Crystal & Symmetry & Functional & Result \\
\hline
monoclinic TlBSe$_3$ & Cc & PET-OMAD, harmonic (on a structure that the potential relaxed and DFT didn't) & lowest optical phonon at Γ (negative if imaginary) by a learned potential 29 cm⁻¹; highest phonon at Γ without the LO shift by a learned potential 656 cm⁻¹; lowest phonon among the waves that double the cell (negative if imaginary) by a learned potential 15 cm⁻¹; most imaginary phonon (negative, or 0 if there is none) by a learned potential 0 cm⁻¹; top of the phonon spectrum by a learned potential 656 cm⁻¹; mean phonon frequency by a learned potential 208 cm⁻¹ \\
BaCd(CO3)2 & R-3c & PET-MAD, harmonic (on a structure that the potential relaxed and DFT didn't) & lowest optical phonon at Γ (negative if imaginary) by a learned potential -49 cm⁻¹; highest phonon at Γ without the LO shift by a learned potential 1398 cm⁻¹; lowest phonon among the waves that double the cell (negative if imaginary) by a learned potential -46 cm⁻¹; most imaginary phonon (negative, or 0 if there is none) by a learned potential -49 cm⁻¹; top of the phonon spectrum by a learned potential 1479 cm⁻¹ \\
Ba4CoO5 & P4/nmm & a learned potential, harmonic, on a structure that the potential relaxed and DFT didn't & lowest optical phonon at Γ (negative if imaginary) by a learned potential 30 cm⁻¹; highest phonon at Γ without the LO shift by a learned potential 527 cm⁻¹; lowest phonon among the waves that double the cell (negative if imaginary) by a learned potential -147 cm⁻¹; most imaginary phonon (negative, or 0 if there is none) by a learned potential -147 cm⁻¹; top of the phonon spectrum by a learned potential 580 cm⁻¹ \\
monoclinic Ni$_2$Mn$_3$F$_{10}$ & C2/m & PET-OMat, harmonic (on a structure that the potential relaxed and DFT didn't) & lowest optical phonon at Γ (negative if imaginary) by a learned potential 77 cm⁻¹; highest phonon at Γ without the LO shift by a learned potential 462 cm⁻¹; lowest phonon among the waves that double the cell (negative if imaginary) by a learned potential 57 cm⁻¹; most imaginary phonon (negative, or 0 if there is none) by a learned potential 0 cm⁻¹; top of the phonon spectrum by a learned potential 492 cm⁻¹; mean phonon frequency by a learned potential 251 cm⁻¹ \\